{"compound": "IrPTe", "space_group": "P21/c", "system": "(001) surface, 6.0 Å film", "method": "N12-SX", "remark": "doubtful: it includes the strain energy of another functional's geometry", "surface energy [J/m2]": 1.15}
{"compound": "ordered Sn0.4Si0.2Ge0.4(100) surface", "space_group": "C2/m", "system": "9.4-Å-thick slab", "method": "TM", "remark": "doubtful: it includes the strain energy of another functional's geometry", "surface energy [J/m2]": 0.71}
{"compound": "Rb2PdH4(100) surface", "space_group": "I4/mmm", "system": "6.0-Å-thick slab", "method": "r²SCAN+rVV10", "remark": "doubtful: it includes the strain energy of another functional's geometry", "surface energy [J/m2]": 0.26}
{"compound": "ZrFeRhGa(110) surface", "space_group": "F-43m", "system": "4.3-Å-thick slab", "method": "PBEsol", "surface energy [J/m2]": 1.89}
{"compound": "CaAg2In(110) surface", "space_group": "Fm-3m", "system": "9.8-Å-thick slab", "method": "HSE06", "remark": "doubtful: it includes the strain energy of another functional's geometry", "surface energy [J/m2]": 0.66}
{"compound": "RhCo", "space_group": "P2/m", "system": "(001) surface, 18.9 Å film", "method": "LDA", "remark": "doubtful: it includes the strain energy of another functional's geometry", "surface energy [J/m2]": 2.77}
{"compound": "Y3PtPd2In3", "space_group": "P-62m", "system": "(10-10) surface, 19.7 Å film", "method": "r²SCAN+SOC", "remark": "doubtful: it includes the strain energy of another functional's geometry", "surface energy [J/m2]": 1.35}
{"compound": "ScNiP(001) surface", "space_group": "Pnma", "system": "14.0-Å-thick slab", "method": "PBEsol", "surface energy [J/m2]": 2.18}